HfTi3S2O6 (C2/m) was studied in PBE, where its average distance between O and its 3 nearest neighbours equals 2.043 Å and its average distance between S and its 3 nearest neighbours equals 2.422 Å.

Ge<sub>4</sub>O<sub>2</sub>SeTe (Pm) was studied in r²SCAN+rVV10, where its average distance between O and its 3 nearest neighbours equals 2.035 Å.